Calculated properties

Compound  Case  Functional  Remark  Result
*BBr2 → *BBr + *Br over Mo(321)  -  RPBE//rev-vdW-DF2  -  barrier height from the adsorbed reactant to the transition state 0.03 eV
Ir(111) with 1.0 F per nm² on its terrace  etch step *IrF + *F → IrF2(g) (the Ir is an adatom, and takes F from the terrace), 1.02 nm² cell  r2SCAN+rVV10  the open-shell product is less sure  ZPE correction to ΔEr to the separated products -0.02 eV